DFT results

reaction Al(dmap)* → Al* + dmap* on Al-terminated θ-CuAl2(001), dmap: 1-dimethylamino-2-propoxide by RPBE//rev-vdW-DF2 (remark: this method puts whole depositions too far uphill) → ΔE of reaction with adsorbates at infinite separation -0.02 eV
hydrogenated amorphous SiCN with 21 atomic percent hydrogen (simulated as Si46N32C26H28), one Kr atom, at the bottleneck of one simulation cell, in a ring of 6 Si, 3 C and 3 N atoms, centered 0.7 Å from the nearest atom of the unperturbed glass, shortest contact Kr–H 2.34 Å by transition-state theory on r2SCAN+rVV10 (remark: not checked against measurements; the glass is a bond-switching model; bonds of the glass change; uncertain by an order of magnitude or more; a real film may be far more permeable) → log10 permeability coefficient (mol m⁻¹ s⁻¹ Pa⁻¹) for that cell at 25 °C, dilute gas -103.5, log10 permeability coefficient (mol m⁻¹ s⁻¹ Pa⁻¹) for that cell at 200 °C, dilute gas -70.7, log10 permeability coefficient (mol m⁻¹ s⁻¹ Pa⁻¹) for that cell at 400 °C, dilute gas -54.0
the reaction cyclo[CCCHCHCHCH]* + O* → cyclo[CCCCHCHCH]* + OH* on Ir(111) by optB88-vdW//rev-vdW-DF2 (remark: not checked against measurements) → ΔE of reaction with adsorbates at infinite separation 0.93 eV
CH3N(CH3)CHO* → CH3N(CH3)CO* + H* on Cu(111) by harmonic transition-state theory on RPBE//rev-vdW-DF2 → log10 of the reverse rate constant in s⁻¹ at 300 °C, per site at unit coverages 6.9, log10 γ at 300 °C, γ = reaction probability per gas-surface collision -15.8
clean m-HfO2(-111), O atom (bonded to C, and to Hf of the surface) of intact adsorbed acetic acid, surface concentration Γ = 0.76 nm⁻² by HSE06 ΔSCF on r2SCAN+rVV10 geometries (remark: its lab check passed, but had no case like this; at best metastable, as a reacted form is lower) → oxygen 1s ionisation energy referred to the adsorbate-free surface's vacuum level after calibration against a single measured line 536.22 eV, O 1s core-level shift with respect to the substrate line 0.74 eV
MgO, H replacing O (HO), +1 charge state, excluding phonon scattering by free carriers by PBEsol (partly with r2SCAN force constants) + T-matrix and Boltzmann transport (remark: the same calculation in r2SCAN missed its lab check on dopants that give free carriers; the defect's scattering is probably a little low) → phononic thermal conductivity at room temperature with 1 × 10¹⁷ defects per cubic centimeter 54.2 W/m-K, phononic thermal conductivity at room temperature with 1 × 10¹⁸ defects per cubic centimeter 54.2 W/m-K, κL at room temperature with 1 × 10¹⁹ defects/cm³ 53.6 W/m-K, lattice thermal conductivity at room temperature for a defect concentration of 1 × 10²⁰ cm⁻³ 48.6 W/m-K, lattice part of the thermal conductivity at room temperature with 1 × 10²¹ defects per cm³ 31.3 W/m-K
pristine niobium (110) substrate by r2SCAN on r2SCAN+rVV10 geometries → E_vac − EF 4.56 eV
clean (110) surface of molybdenum, reaction MoCl5 → MoCl4* + Cl* at a full inhibitor layer of acetic acid (bound by AcOH → C2H3O* + O* + ½ H2; 3.9 per nm²), A = 1.54 nm², P = 10 Pa by transition-state theory on optB88-vdW//r2SCAN+rVV10 (remark: not checked against measurements; from a constrained structure, not a true saddle; with estimated vibrations) → log10 of the reverse rate constant in s⁻¹ at 400 °C 7.5, log10 of the reactive sticking coefficient at 400 °C 0.0
[MnCl2(OH)(H2O)]− in water, tetrahedral, sextet by ωB97M-V/SMD//B3LYP-D4 with no outer waters → orbital energy of the HOMO -8.768 eV, lowest virtual orbital energy εL (possibly a diffuse state) 0.619 eV, gas-to-solution transfer energy (continuum solvent model) -286.0 kJ/mol, total dipole moment (COM origin) 9.29 D
quartz (SiO2) (space group P3221, #154), complex of C replacing Si and F replacing O (CSi–FO), most stable geometry for each charge state by r²SCAN (remark: not checked against measurements) → lowest principal elastic dipole moment at charge +1 and EF = Ev (positive sign: defect expands the lattice) -7.1 eV, elastic dipole tensor, middle principal component, q = +1, EF at VBM, positive if the defect expands the lattice -5.8 eV, largest eigenvalue of the defect force-dipole tensor at charge +1, with the Fermi level at the valence band edge (positive when the defect expands the lattice) 1.7 eV
amorphous In-Ga-Zn oxide (In:Ga:Zn = 2:1:2), 91 O atoms, defect-free, quenched sample 4 by r2SCAN with semicore states (remark: such values missed their lab check; a learned potential made the glass) → mean abs(C_Q) of O-17 over all sites 3.37 MHz, mean absolute ¹⁷O quadrupolar coupling constant C_Q over the 33 sites coordinated by 3 metal atoms 4.72 MHz, mean absolute ¹⁷O quadrupolar coupling constant C_Q over the 57 sites coordinated by 4 metal atoms 2.62 MHz
1,3-cyclohexadiene adsorbed on Ru(0001), chd: 1,3-cyclohexadiene by detailed balance with unit sticking on RPBE//rev-vdW-DF2 (remark: the same calculation in rev-vdW-DF2 missed its lab check on binding energies) → log10(kd/s⁻¹) for desorption at 200 °C 10.3, log10(kd/s⁻¹) for desorption at 300 °C 11.6, log10(kd/s⁻¹) for desorption at 400 °C 12.6
decomposition of surface-bound BH3 to surface-bound BH2 and H on Rh(111) with 23.8 coadsorbed B atoms per nm², supercell area of 1.01 nm² by optB88-vdW//rev-vdW-DF2 (remark: the same calculation in rev-vdW-DF2 missed its lab check on clean surfaces' barriers; the layer has a lower arrangement that the search missed; the surface itself rearranges; counts from the reactant's rearranged layer; the top may be too high, as its layer is in a higher form than the reactant's) → Ea,app (from the gas-phase reactant) -1.59 eV, change in transition-state energy from the clean surface, with both energies relative to the gas 0.78 eV
diamond cubic Si (space group Fd-3m), Sb on Si's site next to interstitial C, charge -1, Cs symmetry by r²SCAN → C–Si separation averaged over 3 neighbours of the defect's carbon atom (64-site supercell, single-k-point sampling) 1.779 Å, net μ_spin 0 Bohr magnetons
Al(C2H5)3F on the Al-terminated (110) surface of Al3Ti by rev-vdW-DF2 (remark: this method missed its lab check) → E_form using solid Al and CH4, HF and H2 gases as references 1.53 eV
Sb_4/β-Mo2N(001) (bare surface), minimum-energy piled-up or vertical arrangement by PBEsol → minimum Sb–Sb distance within the cluster 2.63 Å, shortest distance to a surface Mo atom 2.78 Å, net atomic charge summed over the cluster, Bader method -0.63 e, ms of the cluster (Hirshfeld, net) 0.0 Bohr magnetons, cluster–support adhesion energy, E_adh (gas-phase cluster fixed in the adsorbed geometry as reference, positive for binding) 7.83 eV
cleavage of one I atom from adsorbed SiI3 to form SiI2* and I* on the Sc/Si termination of ScSi(010) (axes chosen so that c < a < b) by harmonic transition-state theory on rev-vdW-DF2 (remark: this method missed its lab check on barriers; the program warned about an electronic state; the saddle is mainly another motion than the bond's breaking; a reactant or product has no intact minimum; further bonds break past the saddle) → log10 kf(200 °C) in s⁻¹ 9.7, log10 kf(300 °C) in s⁻¹ 10.2, log10 kf(400 °C) in s⁻¹ 10.5
amorphous InGaZnO4, In atom (neighbours O at 2.04, 2.11 and 2.12 Å; H at 1.71 Å; nearest metal In at 3.23 Å; 1.71 Å from the defect) at an O vacancy holding one H (charge -1; as H on metal; the missing O was bonded to 3 In and 1 Zn; nearest metals Zn at 1.6 Å, In at 1.9 Å, In at 2.4 Å, In at 2.4 Å and Ga at 3.5 Å) by r²SCAN (remark: not checked against measurements; a learned potential made the glass; metals trap two of the electrons, and in HSE06 such forms are almost never as stable as charge +1; without the cell's charged background, about 0.2 eV higher per unit of positive charge; with the core hole its sign may differ) → initial-state indium 1s core-electron binding energy minus its mean value in the film without defects 0.32 eV, ΔEB(In 1s, initial state) with respect to the same site in the defect-free cell -0.11 eV
amorphous Si2N2O, reaction Si-O + NH3 → Si-NH2 + H-O of one molecule with one Si-O bond, at one 1.63 Å bond picked for a low transition state, with the attacked Si bonded to 3 O and 1 N, and the leaving O to 2 Si at an angle of 120° to the bond by r2SCAN on r2SCAN+rVV10 geometries (remark: the same calculation in r2SCAN+rVV10 missed its lab check on reaction energies; a learned potential made the glass; the attacked bond doesn't fully break) → E(product) − E(empty glass) − E(free molecule) -0.03 eV
NiSi (space group Pnma), free-standing 3.07 nm thick (100) film, 48 atomic layers, both faces Si-terminated and cut 0.87 Å above the next Ni layer by PBEsol on rescaled r2SCAN geometries (remark: not checked against measurements) → energy ΔE above the bulk crystalline phase (T = 0 K) 0.118 eV/atom, excess energy per unit nominal surface area at 0 K 2.45 J m⁻²
β-Si3N4 (space group P63/m), Al on Si's site next to a vacancy of N, in its lowest form at each charge by DD-r2SCAN (remark: not checked against measurements) → relaxation volume in charge state +2 with the Fermi level at the valence band maximum 9.4 Å^3, relaxation volume ΔV_rel of the +2 charge state, Fermi energy at the conduction band edge 13.9 Å^3, change in formation energy per unit tensile biaxial strain in the (001) plane for charge state +2 with the Fermi level at the valence band maximum -353 meV/%, dE_f/dε for uniaxial stress ∥ [100] (ε > 0 in tension, q = +2, EF = E_VBM, min. over orientations) -138 meV/%, formation energy change per unit tensile strain under [100] uniaxial stress, highest value over orientations, q = +2, EF at the valence band maximum -72 meV/%
β-Ga2O3 (space group C2/m, #12), N replacing O (NO), O_3c site (two Ga_tet neighbors), charge 0, 1 unpaired spin, 1E20 defects/cc by HSE06 (partly with r2SCAN force constants) + T-matrix and Boltzmann transport (remark: the same calculation in r2SCAN missed its lab check; leaves out scattering by the defect's spin or reorientation; the longest shear waves are probably too slow) → mode-averaged phonon-defect scattering rate at 1 THz with only the interatomic force constants (IFCs) perturbed 0.021 ns⁻¹
Ti (space group P63/mmc, #194), glide on (10-10) with slip vector 1/3[-12-10], ε∥ = +2% (biaxial, in-plane, tension positive) by LDA on r2SCAN geometries (remark: not checked against measurements) → unstable stacking fault energy γ_usf with in-plane relaxation also allowed 325 mJ/m²
gaseous CF3SF5, name: trifluoromethylsulfur pentafluoride by PBE0-D3(BJ)//ωB97X-D3(BJ) (remark: not checked against measurements) → adiabatic ionisation potential (AIP) for forming the cation as weakly bound fragments 10.21 eV, vertical detachment energy of the anion 3.94 eV
non-crystalline In–Ga–Zn oxide with [In]:[Ga]:[Zn] = 1:3:2, O atom (bonded to 2 Ga and 1 Zn at 1.82 to 2.02 Å), defect-free, melt-quenched sample 5 by r²SCAN (remark: such values missed their lab check; a learned potential made the glass) → electric quadrupole coupling constant C_Q of the O-17 nucleus 4.02 MHz, quadrupolar asymmetry parameter ηQ 0.40
non-crystalline In-Zn oxide of metal composition In:Zn = 1:3, O atom (bonded to 1 In and 4 Zn; to 1 In and 3 Zn without the defect; 3.36 Å from the defect) at an O vacancy (charge +2; the missing O was bonded to 2 In and 2 Zn; nearest metals In at 1.6 Å, Zn at 2.8 Å, In at 2.8 Å, Zn at 3.2 Å and Zn at 3.2 Å) by r²SCAN (remark: such values missed their lab check; a learned potential made the glass; includes a lasting rearrangement of the glass) → electric quadrupole coupling constant C_Q of the O-17 nucleus 2.19 MHz, quadrupolar asymmetry parameter ηQ 0.76
the aqueous cleavage of the Sn-O bond of Sn(OH)3-OSn(OH)3 (a cluster model of SnO2) by OH⁻, 6 further explicit waters, etchant at 1 mol/L, hydrolysis by r2SCAN-D4/SMD//B3LYP-D4 (remark: this method missed its lab check; includes the metal's uptake of water; the metal may hold too few waters; forms with a further bridge, which can be much lower, were left out) → Gibbs energy change ΔG for forming the prereaction complex from the separated reactants at 25 °C -172.4 kJ/mol, Gibbs energy ΔG of the post-reactive complex relative to the reactants at infinite separation (25 °C) -136.3 kJ/mol
Cu adatom on free-standing single-layer hexagonal BN with a four-atom vacancy (one N plus its three nearest neighbours) and 6 O-substituted rim atoms by rev-vdW-DF2 on r2SCAN+rVV10 geometries (remark: not checked against measurements) → cross-layer diffusion barrier starting at the landing site 0.50 eV
non-crystalline In–Ga–Zn oxide with [In]:[Ga]:[Zn] = 2:2:1, In atom (bonded to 4 O at 1.99 to 2.12 Å), defect-free, melt-quenched sample 8 by r²SCAN (remark: such values missed their lab check, which had only other elements; a learned potential made the glass; the sign means little, as η is near 1) → ¹¹⁵In quadrupolar coupling constant C_Q -343 MHz, quadrupolar asymmetry parameter ηQ 0.93
Ti(N(CH3)2)2Cl2 + AlI2 → Ti(N(CH3)2)2Cl + AlClI2 (all species adsorbed on γ-TiAl(110), Al termination) by optB88-vdW//rev-vdW-DF2 (remark: this method puts whole depositions too far uphill) → ΔE of reaction with adsorbates at infinite separation 0.17 eV
polar orthorhombic HfO2 (space group 29) with a cation-site Si fraction of 6.25%, (111) thin film under -1% epitaxial strain, equal biaxial, one Hf30Si2O64 SQS supercell, single-domain, Cartesian 1 along the longest lattice vector of the polar cell, 3 along +P with fluorite as the zero of polarization by r²SCAN (remark: not checked against measurements; the polar phase is strongly distorted) → d33,eff of a clamped film along the film normal -4.19 pm/V
gas-phase reaction Pb(OEt)2 → PbH(OEt) + MeCHO by transition-state theory on ωB97M-V//PBE0-D3(BJ) (remark: not checked against measurements; the saddle lies below the separated products) → log10(k∞/s⁻¹) at 200 °C 1.2, log10(k∞/s⁻¹) at 300 °C 3.4, log10(k∞/s⁻¹) at 400 °C 4.9